Calculated properties

Within MEAM (force field), the (110) face of NiMn2Cr [P4/mmm, #123] (d_slab = 4.1 Å) is found to have a surface energy per unit area of 1.55 J/m2.
Within r²SCAN, Mo5NbTi3 [Imm2, #44] is found to have a density of states within about 0.4 eV of the Fermi energy of 1.016 states/eV per atom and an energy of mixing ΔE_mix (reference states: Nb4Mo5 and Ti4Mo5, both in space group I4/mmm) of 3.327 meV/atom.
Within PBEsol, the (100) face of Ni2CaP4 [Fddd, #70] (d_slab = 6.4 Å) is found to have a surface energy per unit area of 0.97 J/m2.
Within HSE06, Na substituting for Cu in 2H-CuAlO2 [P63/mmc] (12.5% Na) is found to have a theoretical largest eigenvalue gap in the neighborhood of the Fermi level of 3.233 eV and a theoretical gap between the highest occupied and lowest unoccupied levels of 3.233 eV.
The (001) face of MoNb2Ge6 [C222, #21] (d_slab = 13.4 Å) was studied in r²SCAN, where its surface energy per unit area equals 1.67 J/m2.
The neutral indium vacancy (VIn) (site 2 of 2) in Al3GaIn2N6 [Pm, #6] (supercell of 24 atoms) was studied in r²SCAN, where its net μ_spin per cell equals 3 μB and its largest local spin magnetic moment μ_spin equals 0.651 μB.
Within r²SCAN, the (010) face of InHg2RbTe4 [I222, #23] (d_slab = 13.2 Å) is found to have an ionization energy of 5.72 eV.
Within PET-OMat-S (machine-learned potential), Ru5Cu3Ni [Imm2, #44] is found to have a bulk elastic modulus of 217 GPa.
Ir5NbTa3 [Imm2, #44] was studied in TM (remark: doubtful: the cells may differ in a second way, such as a distortion that only some of them made, so their differences needn't come from the stated change), where its density of states within about 0.4 eV of the Fermi energy equals 0.565 states/eV per atom.
Within r²SCAN, the (001) face of Ga2Au4Y3 [C2/m, #12] (d_slab = 7.7 Å) is found to have a surface energy per unit area of 1.09 J/m2.
A neutral Mg-on-Ti antisite in MgTiZn6 [P4/mmm] (32-atom cell, from the pure elements) was studied in HSE06 (remark: doubtful: it includes the strain energy of another functional's geometry), where its E_form equals 0.45 eV.
Within HISS, a neutral selenium-on-sulfur antisite (SeS) (site 1 of 9) in a sheet of Mo3W2S9Se (supercell of 30 atoms) is found to have a theoretical largest eigenvalue gap in the neighborhood of the Fermi level of 2.264 eV and a theoretical gap between the highest occupied and lowest unoccupied levels of 2.264 eV.
Ag substituting for Cu in Cu2Cr3SbS8 [R-3m] (1 in 4) was studied in SevenNet-l3i5 (machine-learned potential), where its substitutional energy equals 0.49 eV.
Within PBEsol, Sb substituting for Ge in Y3Al4Ge2 [P31m] (1 in 6) is found to have a density of states within about 0.4 eV of the Fermi energy of 0.408 states/eV per atom.
Within SOGGA, substitutional tellurium on the bromine site (TeBr) (site 2 of 5) in Hf2CsBr9 [P2/c, #13] (1 out of 36) (remark: doubtful: it includes the strain energy of another functional's geometry) is found to have a substitutional energy of 2.91 eV.
Within r2SCAN+rVV10, hafnium ditelluride (HfTe2) [P-3m1, #164] (ε_biaxial = -2.4%, strain plane (0001)) (remark: doubtful) is found to have a density of states within about 0.4 eV of the Fermi energy of 0.234 states/eV per atom.
The (010) face of Ag3BrI2 [Imm2, #44] (d_slab = 13.5 Å) was studied in r²SCAN, where its surface energy per unit area equals 0.10 J/m2.
The (010) face of Ga2PdY [Cmcm, #63] (d_slab = 15.0 Å) was studied in vdW-DF2 (remark: doubtful: it includes the strain energy of another functional's geometry), where its surface energy per unit area equals 0.91 J/m2.
A neutral tin-on-selenium antisite (SnSe) (site 1 of 2) in SnCu2Tl2Se4 [Fmm2, #42] (36-atom cell, μi = μi(pure element)) was studied in r2SCAN+rVV10 (remark: doubtful: it includes the strain energy of another functional's geometry), where its E_form equals 1.87 eV.
Within LDA, Ga2Mo3VC2 [P3m1, #156] is found to have a density of states within about 0.4 eV of the Fermi energy of 0.617 states/eV per atom.
Within PET-OMat-S (machine-learned potential), the (100) face of CoCeGe3 [I4mm, #107] (d_slab = 8.5 Å) is found to have a surface energy per unit area of 0.96 J/m2.
CoPTe [Pca21, #29] was studied in r²SCAN, where its volume equals 16.6 Å3/atom.
The (001) face of Ru5Y6Mg [Immm, #71] (d_slab = 21.6 Å) was studied in r²SCAN, where its surface energy per unit area equals 1.67 J/m2.
Within PBEsol, the (110) surface of Fe5PtPdNi3 [P4mm] (7.3 Å film) is found to have a density of states within about 0.2 eV of the Fermi energy of 1.054 states/eV per atom, a spin polarisation in the vicinity of the Fermi level of -62.36 % and a largest local spin magnetic moment μ_spin of 3.137 μB.
I substituting for Te (site 3 of 3) in Ag3VTe4 [Pmn21] (1 in 16) was studied in r²SCAN, where its substitutional energy equals -0.49 eV.
The neutral palladium vacancy (VPd) (next to 2 Ca, 2 Nb and 8 Pd) in Pd6NbCa [P4/mmm, #123] (supercell of 32 atoms) was studied in optB88-vdW (remark: doubtful), where its density of states within about 0.4 eV of the Fermi energy equals 0.402 states/eV per atom.
Within HSE06, ThIr2Ge2 [P4/nmm] is found to have a theoretical band gap Eg of 0.00 eV.
Within PBEsol, AgPd2RhSc4 [R-3m, #166] is found to have a volume of 17.6 Å3/atom.
Within HSE06, the (100) face of Sc2YN3 [Pmmn, #59] (d_slab = 6.5 Å) is found to have an ionization energy of 3.58 eV.
Within PET-OMat-S (machine-learned potential), Al6Eu2LaGe6 [P-31m, #162] is found to have a volume of 22.5 Å3/atom.
A neutral Mn vacancy in Cs2NaMnH6 [P-3m1] (60-atom cell) was studied in r²SCAN, where its average displacement of first-nearest-neighbor atoms away from the defect site equals 1.031 Å and its maximum host-atom displacement equals 1.046 Å.
Within MACE-MPA-0 (machine-learned potential), Ga3BNP3 [Cm, #8] is found to have a Debye temperature (elastic) of 403.1 K.